| Compound | Space group | System | Functional | Remark | Result |
|---|---|---|---|---|---|
| TaZrSi (001) surface | I4/mmm | 7.3 Å thick film | r2SCAN meta-GGA | - | mean NN distance 2.739 Å; film thickness (nucleus to nucleus) 4.826 Å; closest atom–atom distance 2.718 Å |
| NbW3CN3 | P-6m2 | Sb substituting for W, 1 in 9 | r2SCAN+rVV10 | - | electronic DOS in a window of about ±0.4 eV centered on the Fermi energy 0.334 states/eV per atom |
| Co₄NbTi₅ (110) surface | P4/mmm | 8.3 Å thick film | r2SCAN meta-GGA | doubtful | mean NN distance 2.502 Å; film thickness (nucleus to nucleus) 6.479 Å; closest atom–atom distance 2.382 Å |
| Pt₃MnO₈ | - | neutral O vacancy defect (v_O) (next to 3 Pt) in a sheet, 36-atom supercell | HISS | not the ground state | IP 8.91 eV |
| RhMoP | Pnma | neutral Rh vacancy defect (v_Rh), relative to the pure elements, supercell of 24 atoms | r2SCAN+SOC | doubtful: it includes the strain energy of another functional's geometry | defect formation enthalpy ΔHf 1.82 eV |
| AgKF₅ | - | (100) thin film, thickness t ≈ 13 Å (ordered-cell indices), Cl substitution at the outermost F sites | r2SCAN meta-GGA | - | electron work function 8.36 eV |
| VTiO₄ (110) surface | Pmma | 5.3 Å thick film | GGA-PBEsol | - | electronic DOS in a window of about ±0.2 eV centered on the Fermi energy 0.308 states/eV per atom; spin polarisation in the vicinity of the Fermi level 63.71 %; maximum local spin moment 1.115 Bohr magnetons |
| Pd₉Ti₂Mg | P4/mmm | - | rMS-RPBEl | - | electronic DOS in a window of about ±0.4 eV centered on the Fermi energy 0.620 states/eV per atom |
| V₂Sr₃O₈ | R3̄m | vanadium-site Te (Te_V), 1-in-4 replacement | HSE06 hybrid DFT | doubtful | total spin magnetic moment of the cell 0.500 Bohr magnetons; maximum local spin moment 0.105 Bohr magnetons |
| AuPd₅Sr₈ | I4̄ | Pd-site Ag (Ag_Pd) (site 1 of 2), 10% Ag doping | r2SCAN+SOC | - | electronic DOS in a window of about ±0.4 eV centered on the Fermi energy 0.487 states/eV per atom |
| PdTiSi | Pnma | - | r2SCAN+rVV10 | - | computed occupied-unoccupied gap 0.000 eV |
| Y8SiTe3Se3 | R-3m | neutral Si interstitial, 30-atom cell | HSE06 hybrid DFT | - | electronic DOS in a window of about ±0.4 eV centered on the Fermi energy 0.353 states/eV per atom |
| AgCu₂Au₉ | Cmmm | - | HSE06 hybrid DFT | - | enthalpy of formation -0.03 eV per atom |
| Bi₂Sn₄P | R3̄m | neutral Sn vacancy defect (v_Sn) (3-fold site), 28-atom supercell | r2SCAN meta-GGA | - | electronic DOS in a window of about ±0.4 eV centered on the Fermi energy 0.458 states/eV per atom |
| NiLaGe | P4/nmm | neutral Ge vacancy defect (v_Ge), 24-atom supercell | MS-B86bl | - | electronic DOS in a window of about ±0.4 eV centered on the Fermi energy 0.793 states/eV per atom |
| V9Mo2 | C2/m | - | rev-vdW-DF2 | - | electronic DOS in a window of about ±0.4 eV centered on the Fermi energy 1.355 states/eV per atom |
| Ta3TiNb10Pd2 | Pmmm | - | PET-MAD-S 1.6 (machine-learned potential) | - | VRH shear modulus G 45.38 GPa; E_Hill 123.2 GPa; highest Γ-point phonon frequency of the simulation cell 219.2 cm^-1; ΔE_mix vs. I4/mmm Ta₂Nb₅Pd and I4/mmm Ti₂Nb₅Pd -1.284 meV/atom; Voigt-Reuss-Hill Poisson ratio ν_VRH 0.357; longitudinal acoustic velocity (polycrystalline average) 4.465 km s⁻¹ |
| B19 AuTi (100) surface | - | 4.6 Å thick film | HSE06 hybrid DFT | - | net spin moment 0.98 Bohr magnetons per atom |
| NiIrBaSi₂ | I4̄m2 | - | MACE-MPA-0 (machine-learned potential) | - | C44 46.31 GPa; Voigt-Reuss-Hill Poisson ratio ν_VRH 0.298; longitudinal acoustic velocity (polycrystalline average) 4.113 km s⁻¹; shear sound speed (polycrystalline) 2.208 km s⁻¹; θD from elastic constants 268.3 K |
| ZrCo2BSi | I4mm | Al substituting for B, 1 in 5 | HSE06 hybrid DFT | - | energy of substitution 1.01 eV |
| GaInSe₂ | Pmm2 | two-dimensional crystal, 2 ML | r2SCAN+D3(BJ) | - | electron affinity χ 4.14 eV |
| GaInSTe | Pm | neutral In vacancy defect (v_In) (next to 1 In and 3 Te), 32-atom supercell | DFT-LDA | doubtful: the moment doesn't fit the electron count, so bands are partly filled on this k-mesh | total spin magnetic moment of the cell 0.828 Bohr magnetons; maximum local spin moment 0.225 Bohr magnetons |
| 15R-ZnS (112̄0) surface | R3m | 5.7 Å thick film | PET-MAD-S 1.6 (machine-learned potential) | - | surface energy per unit area 0.57 J/m² |
| RuOsTe4 | P2/m | - | PET-OMAD-S (machine-learned potential) | without LO-TO splitting | maximum zone-center phonon frequency (no LO-TO splitting) 227 cm^-1 |